DFT results

Q: What does r²SCAN give for AgCo₃GeO₈ (R-3m) (remark: the magnetic order is undecided)?
A: The magnetic moment is 0.2 μB/atom.

Task: estimate the r²SCAN result for AlAs₄Ga₂Tl (I-4).
Answer: magnetic moment 0.0 μB/atom

Task: estimate the r²SCAN result for Al₃C₅Zr₃ (P6₃/mmc).
Answer: magnetic moment 0.0 μB/atom

Task: estimate the r²SCAN result for CaNi₂O₂ (I4₁/amd).
Answer: magnetic moment 0.4 μB/atom

Task: estimate the r2SCAN+rVV10 result for HgLi₂S₂ (Pna2₁).
Answer: magnetic moment 0.0 μB/atom

Task: estimate the HSE06+D3 result for BaCdOTe (R3m).
Answer: magnetic moment 0.0 μB/atom

Task: estimate the r2SCAN+U result for NiO₆Ta₂ (P4₂/mnm).
Answer: magnetic moment 0.0 μB/atom

Task: estimate the r²SCAN result for NbOs₂Ta₂ (I4/mmm).
Answer: magnetic moment 0.0 μB/atom

Q: What does revTPSS give for Mo₄TaTi (P4/mmm)?
A: The magnetic moment is 0.0 μB/atom.

Task: estimate the r²SCAN result for LaPtSi (I4₁md).
Answer: magnetic moment 0.0 μB/atom

Task: estimate the r²SCAN result for H₄K₆O₅ (P6₃mc).
Answer: magnetic moment 0.0 μB/atom

Task: estimate the HSEsol result for Al₂Ba₂GeLi₂Mg₂N₈Si (P-4).
Answer: magnetic moment 0.0 μB/atom

Q: What does r²SCAN give for ScAsO3 (R-3)?
A: The magnetic moment is 0.0 μB/atom.

Q: What does r2SCAN+rVV10 give for PrAg3Se3 (P-31m) (remark: 4f moments left out)?
A: The magnetic moment is 0.0 μB/atom.

Q: What does HSE06 give for As₃O₁₂SbSr₂ (P6₃/mcm)?
A: The magnetic moment is 0.0 μB/atom.

Q: What does r2SCAN+U give for As₄HgMnO₁₂ (P-31m)?
A: The magnetic moment is 0.0 μB/atom.

Q: What does optB86b-vdW give for CsAl2SbTe2 (P-4m2)?
A: The magnetic moment is 0.0 μB/atom.

Q: What does r2SCAN+rVV10 give for BiK₂S₂ (P2₁/c)?
A: The magnetic moment is 0.0 μB/atom.

Task: estimate the r2SCAN+rVV10 result for Rb₂Sc₆Te₉ (P6₃/mcm).
Answer: magnetic moment 0.0 μB/atom

Q: What does r²SCAN give for Hf₅NSi₃ (P6₃/mcm)?
A: The magnetic moment is 0.0 μB/atom.

Q: What does r2SCAN+rVV10 give for B₂C₂MgO₁₂Sn₂ (R-3)?
A: The magnetic moment is 0.0 μB/atom.

Task: estimate the r²SCAN result for K₂Mo₃Se₄ (Pm-3m).
Answer: magnetic moment 0.0 μB/atom

Task: estimate the r²SCAN result for Co₂CuHfInSn₂Ta₂ (Amm2).
Answer: magnetic moment 0.0 μB/atom

Q: What does r2SCAN+rVV10 give for AgAuTe4 (P2/c)?
A: The magnetic moment is 0.0 μB/atom.

Q: What does HSE06 give for Al₁₅NbO₄₀Ti₈ (Pm) (remark: the magnetic order is undecided)?
A: The magnetic moment is 0.0 μB/atom.

Task: estimate the r2SCAN+U result for Cu₆HfO₈ (Fm-3m).
Answer: magnetic moment 0.0 μB/atom

Q: What does r2SCAN+rVV10 give for AlAs₈In₇ (P3m1)?
A: The magnetic moment is 0.0 μB/atom.

Task: estimate the r2SCAN0 result for Sr8Ca7PdO16 (P-1).
Answer: magnetic moment 0.0 μB/atom

Q: What does r²SCAN give for BBe₂FO₃ (R-3c)?
A: The magnetic moment is 0.0 μB/atom.

Q: What does r²SCAN give for O₁₄Sc₇Y₃ (Amm2)?
A: The magnetic moment is 0.0 μB/atom.

Task: estimate the r²SCAN result for N₂Zr₅ (C2/c).
Answer: magnetic moment 0.0 μB/atom

Task: estimate the r2SCAN+rVV10 result for Ti3N4 (Pm-3m).
Answer: magnetic moment 0.1 μB/atom